First-principles data

HF on the clean Ti-terminated TiN(111) surface, coverage 1.08 per nm², reacted: split into F (on Ti) and H (on Ti), 1 F-H bond opened / r2SCAN+rVV10 (remark: this method missed its lab check; the slab's magnetism is unchecked; the slab's magnetism is probably much exaggerated; other products may be lower) / ΔE_ads, reactive, from the gas phase (exothermic < 0) -4.15 eV
adsorbed SiI4 on bare Cu(111), coverage 1.14 per nm², reacted: split into SiI (on Cu) and 3 × I (on Cu), 3 I-Si bonds opened / rev-vdW-DF2 (remark: the same calculation in r2SCAN+rVV10 missed its lab check) / ΔE_ads, reactive, from the gas phase (exothermic < 0) -3.76 eV
Hf(NMe2)4 adsorbed on GaN(0001), with OH on three in four of the top Ga atoms and H2O on the rest, coverage 0.95 per nm², reacted: split into HfC6H19N3 (with H from the surface, on O) and C2H7N (with H from the surface, unbound), 1 Hf-N bond opened / ωB97M-V//r2SCAN+rVV10 (remark: not checked against measurements; the slab has an unscreened polarization field; the surface is metastable, as it has a lower form; other products may be lower) / ΔE_ads, reactive, from the gas phase (exothermic < 0) -3.84 eV
Si2H6 on clean NiSi(010) (Pnma setting, b the shortest axis), coverage 0.89 per nm², reacted: split into Si2H4 (on Ni) and 2 × H (on Si), 2 Si-H bonds opened / vdW-DF2 (remark: not checked against measurements; the thin slab distorts; the surface is metastable, as it has a lower form; other products may be lower) / ΔE_ads, reactive, from the gas phase (exothermic < 0) -0.96 eV
AlEt3 adsorbed on Si(100)-(2×1), with one Cl on each dimer atom, coverage 0.85 per nm², reacted: split into AlC4H10Cl (with Cl from the surface, unbound) and C2H5 (on Si), 1 Al-C bond opened / HSE06-D3//r2SCAN+rVV10 (remark: not checked against measurements; counts from the monomer, though the vapour can be largely dimers; other products may be lower) / ΔE_ads, reactive, from the gas phase (exothermic < 0) -1.74 eV
SiF4 on clean monoclinic ZrO2(-111), coverage 0.75 per nm², reacted: split into SiF3 (on O and Zr) and F (on Zr), 1 Si-F bond opened / ωB97M-V//r2SCAN+rVV10 (remark: not checked against measurements; other products may be lower) / ΔE_ads, reactive, from the gas phase (exothermic < 0) -2.46 eV
SiCl4/a-SiO2 with 4.1 surface Si-CH3 groups per nm², coverage 0.69 per nm², reacted: split into SiCl3 (on O) and Cl (on Si), 1 Si-Cl bond opened / ωB97M-V//r2SCAN+rVV10 (remark: not checked against measurements; one small patch, and a learned potential made the glass; other products may be lower) / ΔE_ads, reactive, from the gas phase (exothermic < 0) -1.86 eV
AlMe2(OiPr) adsorbed on bare CoSi2(111), ending in a Si-Co-Si trilayer, coverage 0.91 per nm², reacted: split into AlC4H10O (on Co and Si) and CH3 (on Si), 1 Al-C bond opened / vdW-DF2 (remark: not checked against measurements; counts from the monomer, though the vapour can be largely dimers; other products may be lower) / ΔE_ads, reactive, from the gas phase (exothermic < 0) -1.75 eV
Si2H6 adsorbed on bare α-Al2O3(0001), coverage 0.73 per nm², reacted: split into Si2H5 (on O) and H (on Al), 1 Si-H bond opened / RPBE-D3//r2SCAN+rVV10 (remark: not checked against measurements; other products may be lower) / ΔE_ads, reactive, from the gas phase (exothermic < 0) -1.25 eV
ZnEt2 adsorbed on bare GaAs(110), coverage 0.74 per nm², reacted: split into ZnC2H5 (on As) and C2H5 (on Ga), 1 Zn-C bond opened / ωB97M-V//r2SCAN+rVV10 (remark: the same calculation in r2SCAN+rVV10 missed its lab check; other products may be lower) / ΔE_ads, reactive, from the gas phase (exothermic < 0) -1.66 eV
HCl adsorbed on a β-Si3N4(10-10) surface terminated with 4.5 NH2 nm⁻² and 4.5 NH nm⁻², coverage 0.76 per nm², reacted: split into Cl (unbound) and H (on N), 1 Cl-H bond opened / rev-vdW-DF2//r2SCAN+rVV10 (remark: not checked against measurements; other products may be lower) / ΔE_ads, reactive, from the gas phase (exothermic < 0) -1.46 eV
HBr on bare C54-phase TiSi2(001), coverage 0.64 per nm², reacted: split into Br (on Ti) and H (on Si and Ti), 1 Br-H bond opened / r2SCAN+rVV10 (remark: not checked against measurements; the thin slab distorts; the surface is metastable, as it has a lower form; other products may be lower) / ΔE_ads, reactive, from the gas phase (exothermic < 0) -2.46 eV
H2O2 on Ir(111) bearing a (2×2) quarter layer of O at fcc sites, coverage 0.98 per nm², reacted: split into 2 × OH (on Ir), 1 O-O bond opened / r2SCAN+rVV10 (remark: not checked against measurements; other products may be lower) / ΔE_ads, reactive, from the gas phase (exothermic < 0) -3.45 eV
HCl on a fluorinated bixbyite In2O3(111) slab with 10.1 surface F per nm², coverage 0.56 per nm², reacted: split into Cl (on In) and H (on F), 1 Cl-H bond opened / r2SCAN+rVV10 (remark: not checked against measurements; one of several forms of this termination; other products may be lower) / ΔE_ads, reactive, from the gas phase (exothermic < 0) -1.17 eV
adsorbed BCl3 on bare Ni(111), coverage 1.20 per nm², reacted: split into BCl2 (on Ni) and Cl (on Ni), 1 B-Cl bond opened / rev-vdW-DF2 (remark: the same calculation in r2SCAN+rVV10 missed its lab check; other products may be lower) / ΔE_ads, reactive, from the gas phase (exothermic < 0) -1.85 eV
NF3 adsorbed on bare NiAl(110), coverage 1.08 per nm², reacted: split into N (on Al and Ni) and 3 × F (on Al), 3 F-N bonds opened / vdW-DF2 (remark: the same calculation in r2SCAN+rVV10 missed its lab check; other products may be lower) / ΔE_ads, reactive, from the gas phase (exothermic < 0) -11.23 eV